Computed values

Calculations on P-doped SnO₂ (P42/mnm, 6.25% of Sn sites substituted, 1.7×10²¹ cm⁻³) (neutral dopants on a regular lattice, r2SCAN cell of the dopant-free crystal, SOC off) with LAK on r2SCAN geometries (remark: not checked against measurements) yield a band velocity at E_F normalised to the undoped value after correction for band folding by the dopant array of 1, an unfolded spectral weight at the Fermi level of 93 %, a fraction of the band's weight on phosphorus at the Fermi surface of 3.7 % and a Fermi-surface band character from the original atom on the dopant site, before substitution of 3.4 %.

Calculations on Y-substituted β-Ga₂O₃ (C2/m, Y on Ga sites, Y/(Y+Ga) = 4.17 at.%, 1.6×10²¹ cm⁻³) (periodic neutral impurity centers of C_1h symmetry, 6 O in the first coordination shell, pristine r2SCAN lattice vectors, non-SOC calculation) with TASK on r2SCAN geometries (remark: not checked against measurements) yield a ratio of doped to pristine conduction band velocity where E_F would lie with one electron per dopant, corrected for the array's zone folding of 1, a fraction of spectral weight remaining in the unfolded conduction band at the one-electron-per-dopant filling level of 94 %, a fraction of conduction-band weight on yttrium at the level one electron per dopant would fill to of 0.7 % and a conduction-band character from the original atom on the dopant site before substitution, at the one-electron-per-dopant Fermi level of 2.1 %.